| Formula | Symmetry | System | Theory | Remark | Result |
|---|---|---|---|---|---|
| β-Si3N4 | - | niobium atom occupying a silicon lattice site, charge 0, spin 1/2, about Cs symmetry, nucleus: Nb with 5 N at 1.94 to 2.76 Å, part of the defect and with the most spin | HSE06 | - | spin density integrated over the atom's Voronoi cell 0.716 electrons; atomic s spin population ρ_s (PAW sphere) 0.006 electrons; p-orbital spin population in the atom's PAW sphere 0.006 electrons; d contribution to the site's PAW-sphere spin magnetisation 0.686 electrons |
| bare tetragonal SrTiO3(001), SrO-ended | - | ordered monolayer of the carboxylic acid C19H38O2 (R-COOH → RCOO* + H*, R = octadecyl, H* on a surface anion), 4.95 molecules per nm², 3 per cell | rev-vdW-DF2 | not checked against measurements | grafting energy per molecule from the vapour onto the ungrafted surface (favourable when negative) -3.43 eV; ΔE_rxn per unit area (vs uncoated surface + gas, negative if exothermic) -17.0 eV/nm² |
| A-type La2O3 | - | yttrium atom occupying a lanthanum lattice site, charge 0, atom: O with 1 Y at 2.32 Å and 3 La at 2.35 Å, 2.3 Å from the defect | PBEsol ΔSCF on r2SCAN geometries | such values missed their lab check | oxygen 1s core-electron binding energy minus its value at the same site in the defect-free lattice 0.00 eV; O 1s core-level shift with respect to the site-averaged pristine bulk value 0.13 eV |
| monolayer of MoS2 with S replaced by O at 2.9 per nm² | - | recoil ejection of MoO2 from the surface, collective outward surface-normal recoil of 19.18 eV on MoO2 with its co-shared ligands, 4 Mo-S and 4 O-Mo substrate bonds, Mo 1.66 Å below the highest atom, 1.40 nm² cell, 0 K, one trajectory | r2SCAN molecular dynamics | - | potential energy change ΔV at 9.85 fs along the trajectory 3.75 eV; potential energy change ΔV at 23.33 fs along the trajectory 7.73 eV; potential energy change ΔV at 38.95 fs along the trajectory 9.46 eV; potential energy change ΔV at 54.53 fs along the trajectory 11.07 eV; potential energy change ΔV at 75.9 fs along the trajectory 10.68 eV; potential energy change ΔV at 96.1 fs along the trajectory 13.39 eV |
| wurtzite AlN with 8.33% Zn and 8.33% Zr on the cation sublattice | - | (0001) film under +2% biaxial strain, one quasirandom Al40Zn4Zr4N48 supercell, lowest of the unconstrained polarization-reversal paths found, 48 f.u. reversed | HSE06 on r2SCAN+rVV10 geometries | not checked against measurements | switching barrier E_b 72.5 meV per formula unit |
| monoclinic HfO2 | - | complex formed by a titanium atom occupying a hafnium lattice site and lithium in an interstitial position, charge 0, spin 1/2, about C1 symmetry, nucleus: Ti with 7 O at 2.02 to 2.41 Å and 1 Li at 2.31 Å, part of the defect and with the most spin | PBEsol on HSE06 geometries | transition-metal guests' couplings missed their lab check; much of the isotropic part may be the PAW potential's error; the orbital term is left out, and may be large | A_iso(⁴⁷Ti) 32.2 MHz |
| amorphous In-Ga-Zn oxide (In:Ga:Zn = 5:1:6) | - | Ga atom (bonded to 4 O; 3.06 Å from the defect) at interstitial H (charge +1; as a hydroxyl; nearest metals In at 2.6 Å, Zn at 2.7 Å, In at 2.8 Å, In at 2.8 Å and Ga at 2.9 Å) | LAK on r2SCAN geometries | such values missed their lab check; a learned potential made the glass | ⁷¹Ga quadrupolar coupling constant C_Q -16.6 MHz |
| organosilicate glass (SiCOH) with CH2 as a quarter of its bridges (modelled as Si32C16O48H32) | - | reaction Si-C + CH3OH → Si-OCH3 + H-C of one molecule with one Si-C bond, at one 1.86 Å bond picked as typical, with the attacked Si bonded to 2 O and 2 C, and the leaving C to 2 H and 2 Si at angles of 108°, 110° and 118° to the bond, with the molecule beside it, before it reacts | r2SCAN+rVV10 | the glass is a bond-switching model | Si–C distance for the scissile bond (attacked to departing atom) 1.85 Å; d(Si–O) between the attacked atom and the O from the molecule 4.40 Å; d(O_molecule–H_transferred) 0.97 Å; C(leaving)–H(transferred) distance 4.04 Å |
| Hf(CH3O)(MeCp)(CH3) adsorbed on Si-terminated HfSi(210) (axes b < c < a) | - | - | optB88-vdW//rev-vdW-DF2 | the same calculation in rev-vdW-DF2 missed its lab check | formation energy (reference phases: Hf(s), CH4(g), H2O(g), H2(g)) 3.15 eV |
| additional lanthanum atom in the amorphous Ta50N32O18 matrix | - | atom relaxed after insertion at the largest voids, unweighted mean over sites | RPBE on r2SCAN geometries | not checked against measurements; a learned potential made the glass; the glass settled further at some sites | E_sol (ref. bulk La) -1.74 eV |
| one Cl atom replacing one O atom in amorphous Ga-Zn oxide (Ga:Zn atomic ratio 1:2) | - | at an O site with original bond lengths of 1.86 and 1.88 Å (Ga–O) and 1.96 Å (Zn–O) | HSE06 | a learned potential made the glass; not checked against measurements; one site in one model; includes a lasting rearrangement of the glass | (-1/+1) charge transition level below the CBM -0.39 eV |
| P63mc 4H-SiC with 2.78% Tl occupancy of the C sublattice (1.3×10²¹ cm⁻³) | - | r2SCAN cell dimensions of the dopant-free crystal, periodic neutral dopants, h site 4-fold coordinated by Si, local point group 3m, spin-orbit effects excluded | r2SCAN | not checked against measurements; another form is close in energy, and other methods may prefer it | computed mean energy of the third-lowest majority-spin impurity band in the gap above the valence band edge 1.89 eV; computed bottom of the third-lowest majority-spin impurity band in the gap (above the valence band edge) 1.49 eV; computed top of the third-lowest majority-spin impurity band in the gap (above the valence band edge) 2.18 eV; occupancy of the 3rd-lowest majority-spin in-gap impurity band 82 %; share on Tl of the third-lowest majority-spin impurity band in the gap 30 %; share on Tl's neighbors of the third-lowest majority-spin impurity band in the gap 25 % |
| clean W(110) surface | - | Hf atom (bonded to 4 N) of intact adsorbed Hf(NEtMe)4, coverage 0.67 × 10¹⁴ cm⁻² | RPBE ΔSCF on r2SCAN+rVV10 geometries | its lab check passed, but had no case like this; its calibration, in a metal, may not carry over; less sure for a transition metal in a compound | BE(Hf 4f7/2) relative to the Fermi edge with single-line experimental calibration 15.07 eV |
| attack of aqueous HF2⁻ that breaks the Si–Si bond of the Si cluster model Si(OH)3-Si(OH)3 | - | 3 additional explicit water molecules, 1 M etchant, associative mechanism | ωB97M-V/SMD//B3LYP-D4 | this method missed its lab check | largest free energy barrier at 25 °C measured from the reactants or any preceding minimum 65.9 kJ mol⁻¹; base-10 logarithm of the per-bond Eyring rate in s⁻¹ at 25 °C and an etchant concentration of 1 mol L⁻¹ 1.3; log_10 of the second-order transition-state theory rate constant per bond in M⁻¹ s⁻¹ (25 °C, dilute limit) 1.3 |
| amorphous Ga-Zn-O with Ga:Zn = 1:1 | - | O atom (bonded to 2 Ga and 1 Zn; 3.39 Å from the defect) at interstitial H (charge +1; as a hydroxyl; nearest metals Ga at 2.4 Å, Zn at 2.4 Å, Ga at 3.0 Å, Zn at 3.1 Å and Zn at 3.5 Å) | LAK on r2SCAN geometries | such values missed their lab check; a learned potential made the glass | ¹⁷O C_Q -4.05 MHz |
| 4H-SiC | P63mc | complex formed by a magnesium atom occupying a silicon lattice site and a phosphorus atom occupying a silicon lattice site, 4H polytype, charge +1, spin 1, on the quasi-cubic site of Si and the quasi-cubic site of Si, about C1 symmetry, nucleus: Mg with 4 C at 2.08 to 2.15 Å, part of the defect, 2.15 Å from the atom with the most spin | HSE06 | the isotropic part lacks core polarization | ²⁵Mg A-tensor eigenvalue closest to zero 5.61 MHz; intermediate-magnitude principal value of the ²⁵Mg hyperfine tensor 6.03 MHz; ²⁵Mg HFC principal component A_ii (largest in magnitude) 11.3 MHz |
| Ti-site-substituted PbTiO3 in the perovskite structure (6 Zr per 8 f.u.) | - | one SQS cell, fully relaxed to zero stress, Cc symmetry, pseudocubic axes with a ≤ b ≤ c, single domain at 0 K, constant strain | LDA | the same calculation in r2SCAN+rVV10 missed its lab check; the cell is polar, so this may be a frozen ferroelectric's response | lowest principal static dielectric constant 49.8; middle eigenvalue of the static dielectric tensor 97.4; maximum principal static relative permittivity 103 |
| N(CH3)3* on Al/Cu-terminated η2-CuAl(001), Miller indices in the b < c < a setting | - | - | RPBE//rev-vdW-DF2 | the same calculation in rev-vdW-DF2 missed its lab check | E_ads (negative if bound) -0.41 eV; formation energy w.r.t. CH4(g) + NH3(g) + H2(g) 2.75 eV |
| α-cristobalite SiO2(101) with 4.9 single silanols per nm² | - | C atom (in C12H15HfS; bonded to 3 H and C; one of 2 alike) of the adsorbed product of the step O-Hf(MeCp)2(OMe)* + H2S → O-Hf(MeCp)2(SH)* + MeOH (earlier: Hf(MeCp)2Me(OMe) binds at O-H and loses Me as CH4), coverage 0.61 per nm² | HSE06 ΔSCF on r2SCAN+rVV10 geometries | not checked against measurements; the product may have lower forms | core-level C 1s binding-energy shift (relative to C bonded to 3 H and C in gaseous Hf(MeCp)2Me(OMe)) -0.16 eV |
| dissociation of adsorbed CH2CHCH(CH2)O into adsorbed CH2CHCHCH2 and O on Ir(100) | - | - | rev-vdW-DF2 | this method missed its lab check | reaction barrier measured from the adsorbed reactant 0.66 eV |
| additional silver atom in the amorphous TiO2 matrix | - | charge state +2, E_F at midgap, averaged over the lowest-energy site of each cell | DD-PBE0 on r2SCAN geometries | not checked against measurements; a learned potential made the glass; charge or spin leaves the guest in some cells | dissolution energy with respect to a free Ag atom -1.64 eV |
| splitting of Si(CH3)(OH)2–CH3 (a cluster mimicking low-k organosilica) at the Si–C bond by HF2⁻ under aqueous conditions | - | 3 additional explicit water molecules, 1 M etchant, associative mechanism | ωB97M-V/C-PCM//B3LYP-D4 | this method missed its lab check | largest free energy barrier at 25 °C measured from the reactants or any preceding minimum 155.3 kJ mol⁻¹; base-10 logarithm of the per-bond Eyring rate in s⁻¹ at 25 °C and an etchant concentration of 1 mol L⁻¹ -14.4 |
| wurtzite AlN with 8.33% Mg and 8.33% Zr on the cation sublattice | - | (0001) layer biaxially strained by +3%, one Al40Mg4Zr4N48 quasirandom cell, no configurational averaging | r2SCAN+rVV10 | - | effective coordination number of Al 4.0 |
| wurtzite GaN | - | calcium atom occupying a gallium lattice site, charge state -1 | HSE06 (partly with r2SCAN force constants) + T-matrix | not checked against measurements; the defect's scattering is probably a little low; a charged defect's resonance can depend on the cell's size | lowest resonance frequency of phonon scattering from scattering phase shifts, sharp and broad resonances alike 4.1 THz |